DFT results

Task: estimate the DFT (r2SCAN) result for an O atom (bonded to 2 In and 1 Ga; 3.41 Å from the defect) at an O vacancy (charge +2; the missing O was bonded to 1 In and 2 Ga; nearest metals Ga at 2.3 Å, Ga at 2.3 Å, Ga at 2.6 Å, Ga at 2.8 Å and In at 3.1 Å) in amorphous indium-gallium oxide (1:1 In:Ga) (remark: such values missed their lab check; a learned potential made the glass).
Answer: quadrupole coupling C_Q of ¹⁷O 6.01 MHz and field-gradient asymmetry η 0.22

Q: What does rev-vdW-DF2 give for the reaction Ir(C2H4)(Cp)* → Ir(Cp)* + C2H4* on Ir(111) (remark: the barrier may be far too high, as the path may not begin at the reactant's lowest pose)?
A: The Ir-C distance in the transition state (breaking bond) is 2.56 Å, the magnitude of the transition state's imaginary frequency (rigid slab) is 470 cm-1, the net Bader charge on the adsorbate in the transition state is 0.13 e and the zero-point correction to the forward barrier is -0.07 eV.

Task: estimate the rev-vdW-DF2 result for CH3CCHCCH3_ads → CH3CCHCCH2_ads + H_ads on aluminum-terminated theta-phase CuAl2(001) (remark: not checked against measurements).
Answer: reaction energy (each species adsorbed separately) 0.12 eV

Q: What does transition-state theory on CCSD(T)//PBE0-D3(BJ) give for the gas-phase reaction AlMe2(NHiPr) → AlHMe2 + HN=CMe2 (remark: not checked against measurements; the saddle lies below the separated products)?
A: The log10 of the high-pressure rate constant in s⁻¹ (200 °C) is -3.1, the log10 of the high-pressure rate constant in s⁻¹ (300 °C) is -0.2 and the log10 of the high-pressure rate constant in s⁻¹ (400 °C) is 1.8.